DFT results

ZnMoN2 [P63/mmc], (11-20) surface, 4.3 Å film by r2SCAN+rVV10 => E_surf 2.91 J/m²
CeOsSi3(100) surface [I4mm, tetragonal], 8.3 Å slab by mBEEF (remark: doubtful: it includes the strain energy of another functional's geometry) => E_surf 1.52 J/m²
Ba2CdP2(100) surface [Cmc21, orthorhombic], 8.9 Å slab by PBEsol => E_surf 0.84 J/m²
MoNiSi(100) surface [Pnma, orthorhombic], 8.9 Å slab by r2SCAN => E_surf 3.02 J/m²
Hf2CuGa [Fm-3m], (110) surface, 9.2 Å film by mBEEF (remark: doubtful: it includes the strain energy of another functional's geometry) => E_surf 1.75 J/m²
Hf5In [P4/mmm], (110) surface, 8.8 Å film by PET-OMat-S (machine-learned potential) => E_surf 1.47 J/m²
Cu8P(100) surface [I4/mmm, tetragonal], 7.6 Å slab by PET-MAD-S 1.6 (machine-learned potential) => E_surf 1.60 J/m²
Ti2Mo3Si4(100) surface [P21/c, monoclinic], 12.3 Å slab by HSE06 (remark: doubtful: it includes the strain energy of another functional's geometry) => E_surf 2.00 J/m²